DFT results

- KGd(CO3)2 in C2/c, gap: HSE06, wavelength: 589, thickness: 500: r²SCAN+rVV10 with independent particles and HSE06's gap, at 589 nm n at 589 nm (for ħω < direct E_g) 1.66, Δn at 589 nm (for hν < direct E_g) 0.129
- ZnCd4S5 in R3m, No. 160, gap: HSE06, wavelength: 589, thickness: 500: r²SCAN with independent particles and HSE06's gap, at 589 nm n at 589 nm (for ħω < direct E_g) 2.48, Δn at 589 nm (for hν < direct E_g) 0.004
- normal spinel Al2MgO4, gap: HSE06, wavelength: 589, thickness: 500: r²SCAN with independent particles and HSE06's gap, at 589 nm n at 589 nm (for ħω < direct E_g) 1.68, Δn at 589 nm (for hν < direct E_g) 0.000
- In2SiS3 in P-1, No. 2, gap: G0W0, wavelength: 589, thickness: 500: r²SCAN with independent particles and G0W0's gap, at 589 nm n at 589 nm (for ħω < direct E_g) 3.01, Δn at 589 nm (for hν < direct E_g) 0.300
- BeCdS2 in Pna2_1, No. 33, gap: HSE06, wavelength: 589, thickness: 500: r²SCAN with independent particles and HSE06's gap, at 589 nm n at 589 nm (for ħω < direct E_g) 2.38, Δn at 589 nm (for hν < direct E_g) 0.060
- YCr(BO3)2 in R-3, gap: HSE06, wavelength: 589, thickness: 500: r²SCAN+U with independent particles and HSE06's gap, at 589 nm n at 589 nm (for ħω < direct E_g) 1.86, Δn at 589 nm (for hν < direct E_g) 0.081
- HfBaN2 in P4/nmm, No. 129, gap: HSE06, wavelength: 589, thickness: 500: r²SCAN+rVV10 with independent particles and HSE06's gap, at 589 nm n at 589 nm (for ħω < direct E_g) 2.72, Δn at 589 nm (for hν < direct E_g) 0.067
- inverse spinel SnZn2O4 in Imma, No. 74, gap: HSE06, wavelength: 589, thickness: 500: r²SCAN with independent particles and HSE06's gap, at 589 nm n at 589 nm (for ħω < direct E_g) 1.97, Δn at 589 nm (for hν < direct E_g) 0.036